Calculated properties

| crystal | symmetry | functional | remark | result |
|---|---|---|---|---|
| RbDyZnTe3 | Cmcm | DFT-r2SCAN | - | energy released on O2 uptake 7.57 eV per molecule; relative mass taken up as O2 in the first step 2.3 % |
| Na5AuAs2 | R-3m | r2SCAN+rVV10 | - | energy released on O2 uptake 6.75 eV per molecule; relative mass taken up as O2 in the first step 10.4 % |
| K2TiS3 | Cmcm | r2SCAN+rVV10 | - | energy released on O2 uptake 5.40 eV per molecule; relative mass taken up as O2 in the first step 15.6 % |
| HgTe (mercury telluride) | Cmce | r2SCAN+rVV10 | the crystal is unstable | energy released on O2 uptake 3.18 eV per molecule |